Relaxed structures from a DFT study of As on Si's site at the threading edge (a-type) dislocation in SiC (P63mc)

They can include metastable forms and reference structures, such as a clean host or a free molecule. Learned potentials proposed many of the starting structures, and made any amorphous part.

The defect in the perfect supercell (AsC240Si239, charge -1), relaxed in r2SCAN:
480
Lattice="15.3883 -15.992 0 15.3883 15.992 0 0 0 10.0766" pbc="T T T"
Si 13.841 -13.293 0.004
Si 16.931 -13.295 0.003
As 0 0 0
Si 3.104 -0.01 0.003
Si 27.671 -0.007 0.004
Si 26.157 2.67 -0.001
Si 13.828 13.305 0.003
Si 16.949 13.305 0.004
C 13.849 -13.323 1.888
C 16.928 -13.323 1.888
C 12.311 -10.656 1.887
C 15.389 -10.657 1.886
C 18.468 -10.658 1.885
C 7.695 -7.995 1.887
C 10.772 -7.993 1.887
C 13.85 -7.992 1.887
C 16.927 -7.993 1.886
C 20.006 -7.994 1.886
C 6.158 -5.331 1.886
C 9.235 -5.329 1.886
C 12.312 -5.328 1.886
C 15.39 -5.328 1.886
C 18.467 -5.329 1.886
C 21.545 -5.329 1.886
C 24.623 -5.331 1.887
C 4.618 -2.666 1.886
C 7.695 -2.665 1.886
C 10.772 -2.664 1.886
C 13.85 -2.664 1.886
C 16.928 -2.664 1.886
C 20.006 -2.664 1.886
C 23.083 -2.665 1.887
C 26.16 -2.666 1.887
C 0.004 0.002 1.935
C 3.082 0.001 1.887
C 6.158 0.001 1.885
C 9.234 0.001 1.885
C 12.312 0.001 1.885
C 15.39 0.001 1.886
C 18.468 0.001 1.886
C 21.545 0.001 1.887
C 24.623 0.002 1.887
C 27.7 0.001 1.888
C 4.616 2.666 1.885
C 7.694 2.666 1.886
C 10.772 2.666 1.886
C 13.85 2.666 1.886
C 16.928 2.665 1.886
C 20.006 2.666 1.887
C 23.084 2.666 1.887
C 26.161 2.668 1.888
C 6.156 5.331 1.886
C 9.234 5.331 1.886
C 12.312 5.33 1.886
C 15.39 5.33 1.886
C 18.468 5.33 1.886
C 21.546 5.331 1.886
C 24.623 5.333 1.887
C 7.694 7.996 1.886
C 10.772 7.995 1.886
C 13.85 7.995 1.886
C 16.929 7.995 1.886
C 20.007 7.994 1.886
C 12.313 10.66 1.886
C 15.391 10.66 1.886
C 18.47 10.659 1.886
C 13.85 13.326 1.888
C 16.929 13.324 1.888
Si 15.388 -14.189 2.534
Si 13.848 -11.539 2.519
Si 16.928 -11.54 2.519
Si 9.234 -8.884 2.518
Si 12.31 -8.88 2.519
Si 15.388 -8.879 2.518
Si 18.466 -8.881 2.518
Si 21.544 -8.884 2.518
Si 7.696 -6.218 2.517
Si 10.772 -6.216 2.517
Si 13.85 -6.215 2.517
Si 16.927 -6.216 2.517
Si 20.006 -6.217 2.517
Si 23.082 -6.219 2.517
Si 6.159 -3.557 2.517
Si 9.233 -3.554 2.517
Si 12.311 -3.553 2.517
Si 15.389 -3.552 2.517
Si 18.466 -3.553 2.518
Si 21.544 -3.554 2.518
Si 24.619 -3.556 2.519
Si 1.562 -0.901 2.532
Si 4.624 -0.89 2.519
Si 7.697 -0.888 2.516
Si 10.773 -0.887 2.516
Si 13.85 -0.887 2.516
Si 16.928 -0.887 2.517
Si 20.005 -0.887 2.517
Si 23.082 -0.888 2.519
Si 26.154 -0.89 2.52
Si 29.217 -0.9 2.535
Si 3.082 1.779 2.52
Si 6.156 1.776 2.518
Si 9.233 1.777 2.517
Si 12.311 1.777 2.517
Si 15.389 1.777 2.517
Si 18.467 1.777 2.518
Si 21.544 1.777 2.518
Si 24.62 1.778 2.519
Si 27.695 1.78 2.521
Si 4.617 4.445 2.517
Si 7.695 4.443 2.517
Si 10.772 4.442 2.517
Si 13.851 4.442 2.517
Si 16.929 4.442 2.517
Si 20.006 4.443 2.517
Si 23.084 4.444 2.517
Si 26.16 4.447 2.519
Si 9.233 7.106 2.518
Si 12.311 7.106 2.518
Si 15.389 7.106 2.518
Si 18.468 7.105 2.518
Si 21.545 7.106 2.518
Si 10.772 9.771 2.518
Si 13.85 9.77 2.518
Si 16.93 9.771 2.518
Si 20.008 9.771 2.517
Si 12.306 12.432 2.52
Si 15.39 12.431 2.52
Si 18.472 12.43 2.52
C 15.385 -14.217 4.418
C 13.846 -11.547 4.411
C 16.925 -11.548 4.412
C 9.233 -8.886 4.412
C 12.309 -8.884 4.413
C 15.387 -8.884 4.413
C 18.465 -8.884 4.412
C 21.542 -8.886 4.412
C 7.694 -6.22 4.412
C 10.77 -6.219 4.411
C 13.848 -6.218 4.412
C 16.926 -6.218 4.411
C 20.004 -6.219 4.412
C 23.08 -6.221 4.412
C 6.155 -3.556 4.412
C 9.232 -3.555 4.412
C 12.31 -3.554 4.412
C 15.388 -3.553 4.412
C 18.465 -3.554 4.412
C 21.543 -3.555 4.412
C 24.62 -3.556 4.413
C 1.536 -0.892 4.416
C 4.616 -0.891 4.411
C 7.693 -0.89 4.411
C 10.771 -0.889 4.411
C 13.848 -0.889 4.411
C 16.926 -0.889 4.412
C 20.004 -0.889 4.412
C 23.081 -0.89 4.413
C 26.155 -0.891 4.412
C 29.234 -0.892 4.418
C 3.075 1.775 4.413
C 6.153 1.775 4.411
C 9.231 1.776 4.411
C 12.309 1.776 4.412
C 15.388 1.776 4.412
C 18.466 1.776 4.412
C 21.543 1.775 4.413
C 24.62 1.775 4.413
C 27.698 1.775 4.414
C 4.614 4.442 4.411
C 7.692 4.441 4.411
C 10.77 4.441 4.411
C 13.848 4.441 4.412
C 16.926 4.441 4.412
C 20.005 4.441 4.412
C 23.082 4.441 4.412
C 26.159 4.442 4.413
C 9.231 7.105 4.412
C 12.309 7.105 4.412
C 15.387 7.105 4.412
C 18.466 7.105 4.412
C 21.544 7.105 4.412
C 10.77 9.77 4.412
C 13.848 9.77 4.412
C 16.926 9.77 4.412
C 20.004 9.77 4.411
C 12.307 12.433 4.412
C 15.387 12.435 4.413
C 18.466 12.433 4.412
Si 13.848 -13.319 5.037
Si 16.926 -13.321 5.037
Si 12.308 -10.659 5.037
Si 15.386 -10.661 5.038
Si 18.466 -10.66 5.037
Si 7.694 -7.996 5.037
Si 10.771 -7.994 5.037
Si 13.848 -7.993 5.037
Si 16.927 -7.993 5.036
Si 20.004 -7.995 5.037
Si 6.155 -5.334 5.036
Si 9.232 -5.332 5.036
Si 12.309 -5.331 5.036
Si 15.387 -5.33 5.036
Si 18.465 -5.331 5.036
Si 21.543 -5.332 5.037
Si 24.619 -5.334 5.037
Si 4.616 -2.668 5.037
Si 7.695 -2.666 5.036
Si 10.771 -2.665 5.036
Si 13.849 -2.665 5.036
Si 16.927 -2.665 5.036
Si 20.005 -2.665 5.036
Si 23.081 -2.666 5.037
Si 26.159 -2.667 5.038
Si 3.081 -0.005 5.036
Si 6.156 -0.002 5.036
Si 9.232 -0.002 5.035
Si 12.31 -0.001 5.035
Si 15.388 -0.001 5.036
Si 18.465 -0.001 5.036
Si 21.542 -0.002 5.037
Si 24.618 -0.001 5.038
Si 27.691 -0.005 5.038
Si 4.618 2.667 5.035
Si 7.693 2.665 5.036
Si 10.771 2.665 5.035
Si 13.849 2.665 5.036
Si 16.927 2.665 5.036
Si 20.005 2.665 5.037
Si 23.082 2.666 5.037
Si 26.157 2.667 5.038
Si 6.154 5.329 5.036
Si 9.232 5.329 5.036
Si 12.309 5.328 5.036
Si 15.388 5.328 5.036
Si 18.466 5.328 5.036
Si 21.543 5.329 5.037
Si 24.62 5.329 5.037
Si 7.694 7.995 5.036
Si 10.77 7.994 5.037
Si 13.849 7.994 5.037
Si 16.927 7.993 5.037
Si 20.006 7.994 5.037
Si 12.309 10.655 5.037
Si 15.387 10.654 5.037
Si 18.466 10.655 5.037
Si 13.843 13.32 5.038
Si 16.931 13.321 5.037
Si 15.386 15.988 5.037
C 13.851 -13.321 6.923
C 16.93 -13.323 6.923
C 12.311 -10.659 6.926
C 15.388 -10.656 6.925
C 18.466 -10.659 6.925
C 7.696 -7.997 6.924
C 10.773 -7.994 6.925
C 13.851 -7.994 6.924
C 16.929 -7.994 6.924
C 20.007 -7.995 6.924
C 6.156 -5.332 6.924
C 9.233 -5.33 6.925
C 12.311 -5.329 6.924
C 15.389 -5.329 6.925
C 18.467 -5.329 6.925
C 21.545 -5.33 6.925
C 24.622 -5.332 6.925
C 4.621 -2.669 6.924
C 7.696 -2.666 6.923
C 10.773 -2.665 6.924
C 13.851 -2.665 6.924
C 16.929 -2.665 6.924
C 20.006 -2.665 6.925
C 23.084 -2.666 6.925
C 26.16 -2.668 6.926
C -0.001 -0.001 6.936
C 3.08 -0.001 6.923
C 6.154 0 6.925
C 9.233 0 6.924
C 12.311 0 6.924
C 15.389 0 6.924
C 18.467 0 6.925
C 21.544 0 6.925
C 24.622 0 6.926
C 27.696 0 6.924
C 4.619 2.666 6.923
C 7.695 2.664 6.924
C 10.772 2.664 6.924
C 13.851 2.664 6.924
C 16.928 2.664 6.924
C 20.007 2.664 6.925
C 23.084 2.665 6.925
C 26.162 2.666 6.925
C 6.155 5.332 6.924
C 9.233 5.33 6.924
C 12.311 5.329 6.924
C 15.389 5.329 6.925
C 18.467 5.329 6.925
C 21.545 5.33 6.925
C 24.622 5.332 6.925
C 7.695 7.995 6.924
C 10.773 7.993 6.925
C 13.851 7.993 6.925
C 16.93 7.993 6.925
C 20.007 7.994 6.924
C 12.311 10.659 6.926
C 15.389 10.658 6.925
C 18.467 10.659 6.925
C 13.85 13.32 6.923
C 16.933 13.322 6.922
Si 15.389 -12.434 7.545
Si 3.083 -1.782 7.545
Si 27.698 -1.781 7.546
Si 1.551 0.899 7.53
Si 29.224 0.901 7.533
Si 15.39 14.195 7.529
Si 12.309 -12.438 7.554
Si 18.469 -12.439 7.552
Si 10.77 -9.768 7.557
Si 13.85 -9.767 7.556
Si 16.927 -9.767 7.556
Si 20.006 -9.769 7.555
Si 9.233 -7.108 7.555
Si 12.311 -7.106 7.553
Si 15.389 -7.107 7.554
Si 18.467 -7.106 7.553
Si 21.545 -7.108 7.555
Si 4.619 -4.444 7.556
Si 7.693 -4.441 7.556
Si 10.772 -4.44 7.556
Si 13.849 -4.44 7.556
Si 16.928 -4.44 7.556
Si 20.005 -4.44 7.556
Si 23.085 -4.441 7.556
Si 26.159 -4.443 7.556
Si 6.157 -1.78 7.553
Si 9.234 -1.778 7.553
Si 12.311 -1.778 7.554
Si 15.389 -1.777 7.554
Si 18.467 -1.778 7.555
Si 21.544 -1.778 7.554
Si 24.621 -1.78 7.555
Si 4.616 0.892 7.554
Si 7.696 0.89 7.554
Si 10.771 0.889 7.555
Si 13.85 0.889 7.555
Si 16.928 0.889 7.556
Si 20.006 0.89 7.556
Si 23.082 0.89 7.556
Si 26.161 0.894 7.556
Si 6.158 3.554 7.551
Si 9.233 3.552 7.554
Si 12.311 3.552 7.553
Si 15.389 3.552 7.554
Si 18.467 3.552 7.554
Si 21.545 3.552 7.555
Si 24.621 3.555 7.553
Si 7.694 6.22 7.556
Si 10.772 6.219 7.555
Si 13.849 6.218 7.556
Si 16.929 6.218 7.556
Si 20.006 6.219 7.557
Si 23.084 6.221 7.557
Si 9.234 8.882 7.553
Si 12.311 8.879 7.554
Si 15.39 8.879 7.553
Si 18.468 8.879 7.554
Si 21.545 8.882 7.553
Si 13.853 11.547 7.555
Si 16.927 11.547 7.556
C 15.386 -12.432 9.447
C 18.467 -12.432 9.448
C 20.006 -9.77 9.449
C 9.232 -7.105 9.45
C 12.31 -7.104 9.449
C 15.388 -7.104 9.45
C 18.466 -7.105 9.449
C 21.544 -7.106 9.45
C 4.617 -4.444 9.45
C 7.694 -4.441 9.45
C 10.771 -4.44 9.45
C 13.849 -4.44 9.45
C 3.078 -1.779 9.446
C 6.155 -1.777 9.449
C 9.232 -1.776 9.448
C 12.31 -1.776 9.449
C 15.388 -1.776 9.449
C 18.466 -1.776 9.45
C 21.544 -1.776 9.45
C 27.699 -1.776 9.447
C 1.575 0.913 9.435
C 4.619 0.889 9.449
C 7.695 0.89 9.449
C 10.772 0.889 9.45
C 13.85 0.889 9.45
C 16.928 0.889 9.45
C 29.196 0.917 9.435
C 6.154 3.554 9.448
C 9.232 3.554 9.449
C 12.31 3.553 9.449
C 15.388 3.553 9.45
C 18.466 3.553 9.45
C 24.621 3.556 9.45
C 7.694 6.219 9.45
C 10.772 6.218 9.45
C 9.233 8.884 9.449
C 12.311 8.882 9.45
C 15.389 8.883 9.449
C 18.467 8.88 9.449
C 21.544 8.884 9.449
C 15.39 14.167 9.434
C 12.306 -12.429 9.45
C 10.769 -9.768 9.45
C 13.848 -9.768 9.45
C 16.927 -9.769 9.45
C 16.928 -4.44 9.45
C 20.006 -4.441 9.45
C 23.084 -4.442 9.451
C 26.161 -4.443 9.451
C 24.621 -1.776 9.45
C 20.005 0.889 9.451
C 23.082 0.89 9.451
C 26.155 0.892 9.451
C 21.544 3.554 9.45
C 13.85 6.218 9.45
C 16.928 6.218 9.45
C 20.006 6.218 9.451
C 23.082 6.22 9.451
C 13.849 11.544 9.45
C 16.931 11.542 9.451
Si 12.307 -10.65 10.075
Si 18.468 -10.652 10.074
Si 15.387 -10.65 10.074
Si 7.695 -7.995 10.074
Si 10.77 -7.991 10.074
Si 13.849 -7.99 10.074
Si 16.927 -7.991 10.074
Si 20.005 -7.993 10.074
Si 6.157 -5.332 10.074
Si 9.233 -5.329 10.074
Si 12.31 -5.328 10.074
Si 15.388 -5.328 10.074
Si 18.466 -5.329 10.074
Si 21.544 -5.329 10.074
Si 24.621 -5.332 10.074
Si 4.623 -2.67 10.073
Si 7.695 -2.665 10.074
Si 10.772 -2.664 10.073
Si 13.849 -2.664 10.074
Si 16.927 -2.664 10.074
Si 20.005 -2.664 10.074
Si 23.082 -2.665 10.075
Si 26.155 -2.668 10.075
Si 6.162 -0.002 10.074
Si 9.234 0 10.073
Si 12.311 0 10.073
Si 15.389 0.001 10.074
Si 18.466 0.001 10.074
Si 21.543 0.001 10.074
Si 24.616 0 10.075
Si 4.617 2.668 10.074
Si 7.694 2.667 10.073
Si 10.771 2.666 10.073
Si 13.85 2.666 10.074
Si 16.928 2.666 10.074
Si 20.005 2.666 10.074
Si 23.082 2.667 10.075
Si 6.156 5.332 10.073
Si 9.233 5.33 10.074
Si 12.311 5.33 10.074
Si 15.389 5.329 10.074
Si 18.467 5.33 10.074
Si 21.545 5.33 10.075
Si 24.62 5.333 10.075
Si 7.694 7.996 10.074
Si 10.771 7.994 10.074
Si 13.85 7.994 10.074
Si 16.928 7.993 10.074
Si 20.006 7.994 10.074
Si 12.308 10.655 10.075
Si 15.39 10.656 10.075
Si 18.473 10.653 10.075

The defect in the perfect supercell (AsC240Si239, charge -1), relaxed in r2SCAN:
480
Lattice="15.3883 -15.992 0 15.3883 15.992 0 0 0 10.0766" pbc="T T T"
Si 13.842 -13.32 0.004
Si 16.924 -13.294 0.012
Si 12.307 -10.655 0
Si 15.384 -10.648 0.001
Si 18.465 -10.648 0
Si 7.692 -7.994 -0.001
Si 10.77 -7.992 -0.001
Si 13.847 -7.989 0
Si 16.925 -7.988 0
Si 20.004 -7.989 0
Si 23.081 -7.992 -0.001
Si 12.309 -5.326 -0.001
Si 15.386 -5.325 -0.001
Si 18.464 -5.325 -0.001
Si 21.542 -5.326 -0.001
Si 24.618 -5.328 0
Si 4.619 -2.668 0
Si 16.925 -2.662 -0.001
Si 20.003 -2.662 -0.001
Si 23.08 -2.663 0
Si 26.155 -2.665 0
Si 3.096 -0.009 0.011
Si 6.159 0.002 -0.001
Si 15.386 0.003 -0.001
Si 18.464 0.003 -0.001
Si 21.541 0.003 0
Si 24.617 0.002 0
Si 27.688 0 0.001
Si 30.748 -0.01 0.012
Si 4.618 2.673 0.002
Si 16.925 2.667 -0.001
Si 20.003 2.668 -0.001
Si 23.08 2.668 0
Si 26.156 2.669 0
Si 6.154 5.337 -0.001
Si 15.386 5.332 -0.001
Si 18.464 5.333 -0.001
Si 21.542 5.333 -0.001
Si 24.619 5.334 0
Si 10.769 7.998 -0.001
Si 13.847 7.997 -0.001
Si 16.925 7.997 -0.001
Si 20.003 7.997 -0.001
Si 12.306 10.661 0
Si 15.384 10.661 0
Si 18.463 10.661 -0.001
Si 13.84 13.323 0.001
Si 16.923 13.323 0.003
C 13.85 -13.324 1.89
C 16.928 -13.323 1.891
C 12.311 -10.659 1.889
C 15.388 -10.658 1.888
C 18.467 -10.657 1.888
C 7.695 -7.995 1.888
C 10.772 -7.994 1.888
C 13.85 -7.993 1.888
C 16.928 -7.992 1.888
C 20.006 -7.992 1.888
C 6.155 -5.33 1.887
C 9.233 -5.329 1.887
C 12.31 -5.328 1.888
C 15.389 -5.328 1.888
C 18.466 -5.327 1.888
C 21.544 -5.328 1.888
C 24.621 -5.329 1.888
C 4.617 -2.665 1.887
C 7.694 -2.664 1.887
C 10.772 -2.663 1.887
C 13.85 -2.663 1.888
C 16.928 -2.663 1.888
C 20.006 -2.663 1.888
C 23.083 -2.663 1.889
C 26.16 -2.665 1.889
C -0.001 0.001 1.891
C 3.077 0.001 1.89
C 6.155 0.002 1.886
C 9.232 0.002 1.887
C 12.31 0.002 1.887
C 15.388 0.002 1.888
C 18.466 0.002 1.888
C 21.544 0.002 1.888
C 24.622 0.001 1.889
C 27.698 0.001 1.889
C 4.618 2.669 1.888
C 7.695 2.668 1.887
C 10.772 2.667 1.887
C 13.85 2.667 1.888
C 16.928 2.667 1.888
C 20.006 2.667 1.888
C 23.084 2.667 1.889
C 26.161 2.667 1.889
C 6.155 5.334 1.888
C 9.233 5.332 1.887
C 12.31 5.331 1.888
C 15.388 5.331 1.888
C 18.466 5.331 1.888
C 21.544 5.332 1.888
C 24.622 5.332 1.888
C 7.695 7.998 1.888
C 10.772 7.997 1.888
C 13.85 7.996 1.888
C 16.927 7.996 1.888
C 20.005 7.996 1.887
C 12.31 10.661 1.888
C 15.388 10.661 1.888
C 18.466 10.661 1.887
C 13.849 13.326 1.889
C 16.927 13.326 1.888
Si 15.385 -14.212 2.517
Si 13.849 -11.545 2.521
Si 16.928 -11.54 2.518
Si 9.234 -8.883 2.52
Si 12.311 -8.881 2.52
Si 15.389 -8.877 2.52
Si 18.468 -8.877 2.52
Si 21.545 -8.88 2.52
Si 7.695 -6.219 2.519
Si 10.772 -6.217 2.52
Si 13.85 -6.216 2.52
Si 16.928 -6.215 2.52
Si 20.006 -6.215 2.52
Si 23.083 -6.218 2.52
Si 6.158 -3.555 2.518
Si 9.234 -3.553 2.518
Si 12.311 -3.551 2.519
Si 15.389 -3.55 2.52
Si 18.466 -3.55 2.52
Si 21.544 -3.552 2.52
Si 24.62 -3.554 2.521
Si 1.539 -0.895 2.516
Si 4.624 -0.893 2.517
Si 7.697 -0.889 2.518
Si 10.773 -0.887 2.519
Si 13.85 -0.887 2.519
Si 16.927 -0.887 2.52
Si 20.005 -0.887 2.52
Si 23.082 -0.888 2.521
Si 26.157 -0.89 2.521
Si 29.231 -0.893 2.519
Si 3.083 1.781 2.515
Si 6.159 1.779 2.518
Si 9.234 1.779 2.518
Si 12.311 1.778 2.519
Si 15.388 1.778 2.519
Si 18.466 1.778 2.52
Si 21.544 1.778 2.52
Si 24.621 1.778 2.52
Si 27.697 1.778 2.521
Si 4.619 4.447 2.52
Si 7.696 4.444 2.52
Si 10.772 4.443 2.519
Si 13.849 4.442 2.52
Si 16.927 4.442 2.52
Si 20.005 4.443 2.52
Si 23.083 4.443 2.52
Si 26.16 4.444 2.521
Si 9.233 7.109 2.52
Si 12.31 7.108 2.52
Si 15.388 7.107 2.519
Si 18.466 7.107 2.519
Si 21.544 7.108 2.519
Si 10.771 9.772 2.52
Si 13.848 9.771 2.52
Si 16.927 9.77 2.52
Si 20.005 9.771 2.519
Si 12.308 12.436 2.52
Si 15.387 12.434 2.52
Si 18.467 12.435 2.519
C 15.391 -14.218 4.414
C 13.852 -11.551 4.415
C 16.93 -11.546 4.413
C 9.234 -8.885 4.414
C 12.312 -8.885 4.414
C 15.39 -8.883 4.414
C 18.468 -8.883 4.414
C 21.545 -8.884 4.414
C 7.695 -6.22 4.413
C 10.773 -6.219 4.414
C 13.851 -6.218 4.414
C 16.929 -6.218 4.414
C 20.006 -6.218 4.414
C 23.084 -6.219 4.414
C 6.156 -3.556 4.412
C 9.233 -3.555 4.413
C 12.311 -3.554 4.413
C 15.389 -3.553 4.414
C 18.467 -3.553 4.414
C 21.545 -3.553 4.414
C 24.622 -3.555 4.414
C 1.541 -0.893 4.412
C 4.622 -0.893 4.411
C 7.696 -0.89 4.412
C 10.772 -0.889 4.413
C 13.85 -0.888 4.413
C 16.928 -0.888 4.414
C 20.006 -0.888 4.414
C 23.084 -0.889 4.415
C 26.161 -0.891 4.415
C 29.236 -0.894 4.414
C 3.081 1.776 4.412
C 6.157 1.776 4.412
C 9.233 1.776 4.412
C 12.311 1.776 4.413
C 15.389 1.777 4.413
C 18.467 1.777 4.414
C 21.545 1.777 4.414
C 24.623 1.776 4.415
C 27.701 1.775 4.415
C 4.619 4.442 4.414
C 7.695 4.442 4.413
C 10.772 4.441 4.413
C 13.85 4.441 4.413
C 16.928 4.441 4.414
C 20.006 4.442 4.414
C 23.084 4.442 4.414
C 26.163 4.441 4.415
C 9.233 7.107 4.413
C 12.311 7.106 4.413
C 15.389 7.106 4.413
C 18.467 7.106 4.413
C 21.545 7.106 4.413
C 10.772 9.771 4.414
C 13.85 9.77 4.414
C 16.928 9.77 4.413
C 20.006 9.771 4.413
C 12.311 12.435 4.414
C 15.389 12.434 4.414
C 18.467 12.435 4.412
Si 13.847 -13.325 5.038
Si 16.93 -13.32 5.008
Si 12.311 -10.66 5.039
Si 15.388 -10.656 5.037
Si 18.472 -10.656 5.038
Si 7.695 -7.997 5.038
Si 10.772 -7.996 5.039
Si 13.85 -7.994 5.039
Si 16.929 -7.993 5.039
Si 20.008 -7.993 5.039
Si 6.157 -5.333 5.037
Si 9.234 -5.331 5.038
Si 12.312 -5.33 5.038
Si 15.39 -5.329 5.039
Si 18.468 -5.329 5.039
Si 21.546 -5.33 5.039
Si 24.622 -5.332 5.039
Si 4.619 -2.672 5.035
Si 7.695 -2.667 5.037
Si 10.773 -2.666 5.038
Si 13.85 -2.665 5.038
Si 16.928 -2.664 5.039
Si 20.006 -2.665 5.039
Si 23.083 -2.666 5.039
Si 26.16 -2.668 5.04
Si 3.085 -0.005 5.007
Si 6.161 0 5.035
Si 9.235 0 5.037
Si 12.312 0 5.038
Si 15.389 0 5.038
Si 18.467 0 5.039
Si 21.545 0 5.039
Si 24.621 -0.001 5.039
Si 27.695 -0.001 5.038
Si 4.623 2.668 5.036
Si 7.697 2.666 5.037
Si 10.773 2.665 5.038
Si 13.85 2.665 5.038
Si 16.928 2.665 5.038
Si 20.006 2.665 5.039
Si 23.083 2.665 5.039
Si 26.16 2.665 5.039
Si 6.159 5.333 5.039
Si 9.235 5.331 5.038
Si 12.311 5.33 5.038
Si 15.389 5.329 5.038
Si 18.467 5.329 5.038
Si 21.545 5.33 5.039
Si 24.622 5.331 5.039
Si 7.696 7.996 5.039
Si 10.772 7.994 5.039
Si 13.849 7.993 5.039
Si 16.927 7.993 5.038
Si 20.005 7.994 5.038
Si 12.31 10.657 5.039
Si 15.388 10.656 5.039
Si 18.467 10.656 5.038
Si 13.848 13.318 5.038
Si 16.927 13.317 5.037
Si 15.384 15.985 5.009
C 13.852 -13.326 6.928
C 16.932 -13.281 6.912
C 12.313 -10.66 6.927
C 15.392 -10.655 6.925
C 18.47 -10.653 6.925
C 7.695 -7.996 6.926
C 10.773 -7.995 6.927
C 13.851 -7.992 6.927
C 16.929 -7.992 6.927
C 20.007 -7.991 6.926
C 6.157 -5.332 6.925
C 9.234 -5.33 6.926
C 12.312 -5.329 6.926
C 15.39 -5.328 6.927
C 18.468 -5.328 6.927
C 21.546 -5.328 6.927
C 24.622 -5.331 6.927
C 4.619 -2.667 6.924
C 7.694 -2.665 6.925
C 10.772 -2.665 6.926
C 13.85 -2.664 6.926
C 16.928 -2.663 6.927
C 20.006 -2.663 6.927
C 23.084 -2.665 6.927
C 26.16 -2.667 6.927
C 3.112 -0.02 6.91
C 6.158 -0.002 6.923
C 9.234 0 6.925
C 12.311 0 6.926
C 15.389 0.001 6.926
C 18.467 0.001 6.927
C 21.545 0.001 6.927
C 24.622 -0.001 6.927
C 27.698 -0.004 6.926
C 30.743 -0.027 6.912
C 4.619 2.668 6.926
C 7.695 2.666 6.926
C 10.771 2.665 6.926
C 13.849 2.665 6.926
C 16.928 2.665 6.926
C 20.006 2.666 6.927
C 23.084 2.666 6.927
C 26.162 2.665 6.927
C 6.158 5.334 6.926
C 9.234 5.331 6.926
C 12.311 5.33 6.926
C 15.389 5.33 6.926
C 18.467 5.33 6.926
C 21.545 5.331 6.927
C 24.623 5.331 6.927
C 7.695 7.998 6.927
C 10.772 7.995 6.927
C 13.849 7.994 6.926
C 16.927 7.994 6.926
C 20.005 7.995 6.926
C 12.31 10.658 6.927
C 15.388 10.657 6.927
C 18.467 10.659 6.926
C 13.846 13.32 6.926
C 16.927 13.322 6.926
Si 12.306 -12.433 7.558
Si 15.368 -12.414 7.563
Si 18.49 -12.412 7.562
Si 10.771 -9.771 7.557
Si 13.847 -9.766 7.556
Si 16.93 -9.764 7.557
Si 20.011 -9.764 7.556
Si 9.233 -7.106 7.556
Si 12.31 -7.104 7.557
Si 15.389 -7.102 7.557
Si 18.468 -7.102 7.557
Si 21.546 -7.103 7.557
Si 4.617 -4.449 7.555
Si 7.695 -4.443 7.555
Si 10.772 -4.441 7.556
Si 13.85 -4.44 7.556
Si 16.928 -4.44 7.556
Si 20.006 -4.44 7.556
Si 23.083 -4.441 7.557
Si 26.159 -4.444 7.557
Si 3.081 -1.806 7.562
Si 6.158 -1.778 7.556
Si 9.233 -1.776 7.556
Si 12.31 -1.775 7.556
Si 15.389 -1.775 7.557
Si 18.467 -1.775 7.557
Si 21.544 -1.775 7.557
Si 24.62 -1.777 7.557
Si 27.695 -1.781 7.558
As 1.538 0.89 7.55
Si 4.644 0.9 7.561
Si 7.699 0.891 7.555
Si 10.772 0.889 7.555
Si 13.849 0.889 7.556
Si 16.927 0.889 7.556
Si 20.005 0.889 7.557
Si 23.082 0.889 7.557
Si 26.155 0.889 7.557
Si 29.21 0.896 7.563
Si 6.162 3.561 7.556
Si 9.234 3.556 7.556
Si 12.31 3.554 7.556
Si 15.388 3.554 7.556
Si 18.466 3.554 7.557
Si 21.544 3.555 7.557
Si 24.621 3.556 7.557
Si 7.697 6.222 7.556
Si 10.772 6.219 7.556
Si 13.849 6.218 7.556
Si 16.927 6.218 7.556
Si 20.005 6.218 7.556
Si 23.083 6.22 7.556
Si 9.233 8.885 7.557
Si 12.309 8.882 7.556
Si 15.387 8.881 7.556
Si 18.465 8.882 7.556
Si 21.544 8.884 7.556
Si 13.846 11.541 7.556
Si 16.926 11.54 7.556
Si 15.381 14.183 7.563
C 7.691 0.893 9.45
C 12.308 -12.433 9.453
C 15.383 -12.431 9.453
C 18.463 -12.431 9.452
C 10.769 -9.769 9.452
C 13.846 -9.767 9.451
C 16.924 -9.766 9.452
C 20.003 -9.767 9.451
C 9.23 -7.104 9.452
C 12.308 -7.103 9.452
C 15.386 -7.102 9.452
C 18.464 -7.102 9.452
C 21.542 -7.103 9.452
C 4.613 -4.44 9.45
C 7.691 -4.439 9.451
C 10.769 -4.439 9.451
C 13.847 -4.438 9.451
C 16.925 -4.438 9.452
C 20.003 -4.438 9.452
C 23.08 -4.439 9.452
C 26.157 -4.44 9.452
C 3.072 -1.774 9.451
C 6.151 -1.773 9.451
C 9.23 -1.773 9.451
C 12.308 -1.774 9.451
C 15.386 -1.773 9.452
C 18.464 -1.773 9.452
C 21.542 -1.773 9.452
C 24.619 -1.774 9.453
C 27.695 -1.774 9.453
C 1.532 0.894 9.49
C 4.612 0.894 9.451
C 10.769 0.892 9.451
C 13.847 0.891 9.451
C 16.925 0.891 9.452
C 20.003 0.891 9.452
C 23.08 0.892 9.452
C 26.157 0.892 9.452
C 29.232 0.894 9.453
C 6.152 3.559 9.451
C 9.23 3.557 9.451
C 12.308 3.556 9.451
C 15.386 3.556 9.452
C 18.464 3.556 9.452
C 21.542 3.557 9.452
C 24.619 3.557 9.452
C 7.691 6.223 9.451
C 10.769 6.222 9.451
C 13.847 6.221 9.451
C 16.925 6.221 9.451
C 20.003 6.221 9.451
C 23.08 6.222 9.452
C 9.231 8.888 9.452
C 12.308 8.886 9.452
C 15.385 8.886 9.452
C 18.463 8.887 9.451
C 21.541 8.887 9.451
C 13.845 11.551 9.452
C 16.923 11.552 9.451
C 15.383 14.217 9.453
Si 6.154 -5.33 10.075
Si 9.231 -5.328 10.075
Si 7.694 -2.664 10.075
Si 10.77 -2.663 10.075
Si 13.848 -2.662 10.075
Si 9.232 0.003 10.075
Si 12.309 0.003 10.075
Si 7.694 2.669 10.075
Si 10.77 2.668 10.075
Si 13.847 2.668 10.075
Si 9.231 5.334 10.075
Si 12.308 5.333 10.075
